{"formula": "ZrNi5", "sg": "F-43m", "case": "Cu substituting for Ni (16-fold site), 1 in 20", "xc": "GGA-PBE", "remark": "doubtful", "density of states within about 0.4 eV of the Fermi level [states/eV per atom]": 0.947}
{"formula": "Al1 In1 Pt1", "sg": "I-4m2", "case": "Ag_Pt center, 25% Ag-doped, under +3.6% (001) epitaxial strain", "xc": "GGA-PBE", "density of states within about 0.4 eV of the Fermi level [states/eV per atom]": 0.372}
{"formula": "Al6 Nb1 Ti1", "sg": "C2/m", "xc": "GGA-PBE", "density of states within about 0.4 eV of the Fermi level [states/eV per atom]": 0.313}
{"formula": "Ba2 Nb1 O6 Ti1", "sg": "P4/mmm", "xc": "rSCAN", "density of states within about 0.4 eV of the Fermi level [states/eV per atom]": 0.204}